Cu2Cr3TiS8 [R-3m, rhombohedral], at T = 300 K; r2SCAN (remark: metallic, and in good metals electrons carry most of the heat; the lattice part leaves out scattering by electrons, so may be too high); lattice thermal conductivity 9.4 W/mK; phonon thermal conductivity of the isotopically pure crystal 9.4 W/mK; phonon thermal conductivity κ_ph in grains of size 100 nm 4.0 W/mK; lattice heat diffusivity 4.4 mm²/s; volumetric specific heat at constant volume 2.13 MJ/(m³ K); mode-heat-capacity-weighted average anharmonic linewidth as a percentage of frequency 1.9
IrSbS4 [C2/m, monoclinic], at T = 600 K; r2SCAN+rVV10; lattice thermal conductivity 13 W/mK; phonon thermal conductivity of the isotopically pure crystal 14 W/mK; phonon thermal conductivity κ_ph in grains of size 100 nm 8.4 W/mK; lattice heat diffusivity 7.0 mm²/s; volumetric specific heat at constant volume 1.92 MJ/(m³ K); mode-heat-capacity-weighted average anharmonic linewidth as a percentage of frequency 1.3
HfZrON2 [I4mm, tetragonal], at T = 300 K; r2SCAN; lattice thermal conductivity 21 W/mK; phonon thermal conductivity of the isotopically pure crystal 21 W/mK; phonon thermal conductivity κ_ph in grains of size 100 nm 10 W/mK; lattice heat diffusivity 12 mm²/s; volumetric specific heat at constant volume 1.77 MJ/(m³ K); mode-heat-capacity-weighted average anharmonic linewidth as a percentage of frequency 1.6
Y2CuZnAs2O2 [P-4m2, tetragonal], at T = 600 K; r2SCAN (remark: metallic, and in good metals electrons carry most of the heat; the lattice part leaves out scattering by electrons, so may be too high); lattice thermal conductivity 2.1 W/mK; phonon thermal conductivity of the isotopically pure crystal 2.1 W/mK; phonon thermal conductivity κ_ph in grains of size 100 nm 1.9 W/mK; lattice heat diffusivity 0.90 mm²/s; volumetric specific heat at constant volume 2.38 MJ/(m³ K); mode-heat-capacity-weighted average anharmonic linewidth as a percentage of frequency 7.3
BaCo2(PO4)2 [R-3], at 600 K; r2SCAN+U; lattice thermal conductivity 2.1 W/mK; phonon thermal conductivity of the isotopically pure crystal 2.1 W/mK; phonon thermal conductivity κ_ph in grains of size 100 nm 1.9 W/mK; lattice heat diffusivity 0.69 mm²/s; volumetric specific heat at constant volume 2.99 MJ/(m³ K); mode-heat-capacity-weighted average anharmonic linewidth as a percentage of frequency 4.5
SrMg2N2 [P-3m1, trigonal], at T = 300 K; r2SCAN; lattice thermal conductivity 11 W/mK; phonon thermal conductivity of the isotopically pure crystal 11 W/mK; phonon thermal conductivity κ_ph in grains of size 100 nm 6.5 W/mK; lattice heat diffusivity 4.6 mm²/s; volumetric specific heat at constant volume 2.33 MJ/(m³ K); mode-heat-capacity-weighted average anharmonic linewidth as a percentage of frequency 1.6
Sr2BiNiO6 [I4/m, tetragonal], at T = 300 K; r2SCAN+U; lattice thermal conductivity 2.2 W/mK; phonon thermal conductivity of the isotopically pure crystal 2.2 W/mK; phonon thermal conductivity κ_ph in grains of size 100 nm 1.9 W/mK; lattice heat diffusivity 0.83 mm²/s; volumetric specific heat at constant volume 2.69 MJ/(m³ K); mode-heat-capacity-weighted average anharmonic linewidth as a percentage of frequency 5.3
2H-SnS2 [P-3m1], at 600 K; r2SCAN+rVV10; lattice thermal conductivity 5.4 W/mK; phonon thermal conductivity of the isotopically pure crystal 5.5 W/mK; phonon thermal conductivity κ_ph in grains of size 100 nm 3.8 W/mK; lattice heat diffusivity 3.1 mm²/s; volumetric specific heat at constant volume 1.75 MJ/(m³ K); mode-heat-capacity-weighted average anharmonic linewidth as a percentage of frequency 4.1